First-principles data

compound & space group & system & theory & remark & result \\
\hline
LiCuBi$_{2}$O$_{2}$S$_{2}$ & P-4m2, tetragonal & - & MACE-MPA-0+D3(BJ) (machine-learned potential) & - & elastic stiffness c44 34.04 GPa; Hill-averaged Poisson ratio 0.306; polycrystalline longitudinal sound velocity 4.001 km s⁻¹; isotropic aggregate V$_{S}$ 2.115 km s⁻¹; Θ$_{D}$ (elastic) 280.7 K \\
PtSSe & P6$_{3}$mc, hexagonal & with the lattice vectors of HfSSe & r2SCAN+rVV10 & - & elastic stiffness c44 4.04 GPa \\
Mo$_{2}$Co$_{3}$Pt$_{2}$Ni & I-4m2, tetragonal & - & PET-OMat-S (machine-learned potential) & - & elastic stiffness c44 143.9 GPa; Hill-averaged Poisson ratio 0.298; polycrystalline longitudinal sound velocity 5.351 km s⁻¹; isotropic aggregate V$_{S}$ 2.872 km s⁻¹; Θ$_{D}$ (elastic) 406.4 K \\
Hf$_{6}$Ga$_{2}$Si & P4/mmm, tetragonal & - & MACE-MPA-0 (machine-learned potential) & - & elastic stiffness c44 13.54 GPa; Hill-averaged Poisson ratio 0.400; polycrystalline longitudinal sound velocity 3.534 km s⁻¹; isotropic aggregate V$_{S}$ 1.443 km s⁻¹; Θ$_{D}$ (elastic) 175.5 K \\
Cd$_{5}$ZnS$_{3}$Se$_{3}$ & P3m1, trigonal & - & Stillinger-Weber (force field) & - & elastic stiffness c44 33.46 GPa; Hill-averaged Poisson ratio 0.254; polycrystalline longitudinal sound velocity 4.568 km s⁻¹; isotropic aggregate V$_{S}$ 2.625 km s⁻¹; Θ$_{D}$ (elastic) 295.6 K \\
CaY$_{2}$GaO & P4/mmm, tetragonal & - & MACE-MPA-0 (machine-learned potential) & - & elastic stiffness c44 51.38 GPa; Hill-averaged Poisson ratio 0.235; polycrystalline longitudinal sound velocity 5.355 km s⁻¹; isotropic aggregate V$_{S}$ 3.151 km s⁻¹; Θ$_{D}$ (elastic) 375.9 K \\
ZnIn$_{2}$PbAs$_{4}$ & I-42m, tetragonal & - & SG4 & - & elastic stiffness c44 33.50 GPa; Hill-averaged Poisson ratio 0.306; polycrystalline longitudinal sound velocity 3.808 km s⁻¹; isotropic aggregate V$_{S}$ 2.012 km s⁻¹; Θ$_{D}$ (elastic) 222.7 K \\
Zr4C2PO & R-3m & - & SevenNet-l3i5 (machine-learned potential) & - & elastic stiffness c44 71.03 GPa; Hill-averaged Poisson ratio 0.336; polycrystalline longitudinal sound velocity 6.805 km s⁻¹; isotropic aggregate V$_{S}$ 3.383 km s⁻¹; Θ$_{D}$ (elastic) 464.3 K \\
Ti$_{3}$PbO & Pm-3m, cubic & - & DFT (PBEsol) & - & elastic stiffness c44 40.58 GPa; largest single-site spin moment (m$_{max}$) 0.436 μ_B; Hill-averaged Poisson ratio 0.396; polycrystalline longitudinal sound velocity 4.789 km s⁻¹; isotropic aggregate V$_{S}$ 1.986 km s⁻¹; Θ$_{D}$ (elastic) 272.9 K \\
La$_{2}$NAs & P4/mmm, tetragonal & - & MACE-MPA-0 (machine-learned potential) & - & elastic stiffness c44 38.65 GPa; Hill-averaged Poisson ratio 0.236; polycrystalline longitudinal sound velocity 4.758 km s⁻¹; isotropic aggregate V$_{S}$ 2.796 km s⁻¹; Θ$_{D}$ (elastic) 317.9 K \\
Mn$_{6}$SSe$_{4}$Te & P3m1, trigonal & - & MACE-MPA-0 (machine-learned potential) & - & elastic stiffness c44 12.93 GPa; Hill-averaged Poisson ratio 0.344; polycrystalline longitudinal sound velocity 3.819 km s⁻¹; isotropic aggregate V$_{S}$ 1.863 km s⁻¹; Θ$_{D}$ (elastic) 207.6 K \\
Sc2MoS & R-3m & - & DFT (r2SCAN) & doubtful: the cell is unstable against strain in DFT & elastic stiffness c44 38.79 GPa; Hill-averaged Poisson ratio 0.380; polycrystalline longitudinal sound velocity 5.330 km s⁻¹; isotropic aggregate V$_{S}$ 2.349 km s⁻¹; Θ$_{D}$ (elastic) 297.5 K \\
Pt6Se & R-3m & - & GFN1-xTB (tight binding) & - & elastic stiffness c44 17.60 GPa; Hill-averaged Poisson ratio 0.443; polycrystalline longitudinal sound velocity 3.433 km s⁻¹; isotropic aggregate V$_{S}$ 1.096 km s⁻¹; Θ$_{D}$ (elastic) 143.8 K \\
AgAu3Ga4O8 & R-3m & - & MACE-MPA-0 (machine-learned potential) & - & elastic stiffness c44 29.13 GPa; Hill-averaged Poisson ratio 0.331; polycrystalline longitudinal sound velocity 4.606 km s⁻¹; isotropic aggregate V$_{S}$ 2.313 km s⁻¹; Θ$_{D}$ (elastic) 331.5 K \\
HfNiAgAl & F-43m, cubic & - & hybrid DFT (HSE06) & - & elastic stiffness c44 73.33 GPa; Hill-averaged Poisson ratio 0.381 \\
Sc$_{2}$In$_{3}$YN$_{6}$ & P3m1, trigonal & - & SevenNet-l3i5 (machine-learned potential) & - & elastic stiffness c44 78.21 GPa; Hill-averaged Poisson ratio 0.285; polycrystalline longitudinal sound velocity 6.673 km s⁻¹; isotropic aggregate V$_{S}$ 3.659 km s⁻¹; Θ$_{D}$ (elastic) 518.6 K \\